Computed values

Ru solute at the Σ3 (112)[1-10] STGB in fcc Ir, one solute per 0.72 nm² of boundary area / RPBE (remark: the same calculation in r2SCAN missed its lab check) / solute binding energy at the most stable site relative to a substitutional site in bulk Ir, negative if bound: 0.01 eV
Ta at the coincidence interface of Ir(111) with Ta-terminated WC-type TaN(0001), A = 1.02 nm² per solute, coincidence lattice of 16:13 surface meshes, azimuthal rotation 13.9°, TaN strained by 2.7% and 2.7% / r²SCAN (remark: not checked against measurements; an idealized interface, with no sites tried inside the TaN) / solute binding energy at the most stable site relative to a substitutional site in bulk Ir, negative if bound: 0.13 eV
Ir(111)/Si-terminated 3C-SiC(111) coincidence interface containing Ni, A = 0.77 nm² per solute, coincidence lattice of 4:3 surface meshes, azimuthal rotation 30°, SiC strained by 1.9% and 1.9% / GGA-PBEsol (remark: not checked against measurements; an idealized interface, with no sites tried inside the SiC) / solute binding energy at the most stable site relative to a substitutional site in bulk Ir, negative if bound: -0.29 eV
P at the Ir(111)/N-terminated wurtzite AlN(000-1) coincidence interface, solute on an Ir site 3.1 Å from the interface, one per 0.77 nm², 4:3 cell match, 30° rotation, AlN strain 1% and 1% / r²SCAN (remark: not checked against measurements; an idealized interface, with no sites tried inside the AlN) / solute segregation energy, referenced to a substitutional site in bulk Ir (negative values favour segregation): -1.08 eV